DFT results

rev-vdW-DF2 gives N–O bond scission of NO* to N* + O* over Ir(111) a N-O separation at the saddle point for the dissociating bond of 1.87 Å, a modulus of the imaginary harmonic frequency of the transition structure on a rigid slab of 420 1/cm, a net atomic Bader charges summed over the adsorbate in the transition state of -1.01 e and a zero-point energy contribution to the forward activation barrier of -0.06 eV.

rev-vdW-DF2 predicts that the reaction NO* → N* + O* on Al/Ni-terminated NiAl(110) has a N-O separation at the saddle point for the dissociating bond of 1.76 Å, a modulus of the imaginary harmonic frequency of the transition structure on a rigid slab of 421 1/cm, a net atomic Bader charges summed over the adsorbate in the transition state of -2.32 e and a zero-point energy contribution to the forward activation barrier of -0.03 eV.

rev-vdW-DF2 gives N–O bond scission of NO* to N* + O* over Rh(111) a N-O separation at the saddle point for the dissociating bond of 1.74 Å, a modulus of the imaginary harmonic frequency of the transition structure on a rigid slab of 484 1/cm, a net atomic Bader charges summed over the adsorbate in the transition state of -0.96 e and a zero-point energy contribution to the forward activation barrier of -0.06 eV.

rev-vdW-DF2 gives the reaction N2O* → N2* + O* on Co(0001) a N-O separation at the saddle point for the dissociating bond of 1.44 Å, a modulus of the imaginary harmonic frequency of the transition structure on a rigid slab of 29 1/cm, a net atomic Bader charges summed over the adsorbate in the transition state of -1.23 e and a zero-point energy contribution to the forward activation barrier of -0.01 eV.